DFT results

CsRb2Ag3Sb2 (R-3m)
functional: HSE06
computed E_g: 1.67 eV

trigonal Pd14Sr2C (P3m1, trigonal), spin-paired calculation
functional: r²SCAN
average volume per atom: 15.9 Å³/atom

trigonal La2Sr2Se5 (P-3m1, trigonal)
functional: G0W0 from r2SCAN (with r2SCAN's spin-orbit coupling added)
computed spin-orbit-corrected G0W0 minimum direct gap: 3.67 eV
computed difference between the direct and fundamental band gaps (G0W0+SOC): 0.31 eV

cubic Hg4Mg3Te3 (P-43n, cubic)
functional: HSE06
computed minimum direct energy gap: 1.04 eV
bandgap calculated with spin–orbit coupling (SOC): 0.72 eV